First-principles data

| Crystal | Space group | System | Theory | Result |
|---|---|---|---|---|
| MgO | Fm-3m | interstitial Li, charge +1 | GGA-PBEsol | distance between Li and its 4 nearest O neighbours 1.78 Å; Li–O bond-stretching force constant (4 nearest O neighbours) 5.4 eV/Å²; distance between Li and its 4 nearest Mg neighbours 2.07 Å; Li–Mg bond-stretching force constant (4 nearest Mg neighbours) 5.7 eV/Å² |
| ZnInGaO4 | R3m | indium-site lithium, ordered structure, -2 charge state | r²SCAN | distance between Li and its 3 nearest O neighbours 2.24 Å; 4th to 6th shortest Li–O interatomic distance 2.27 Å |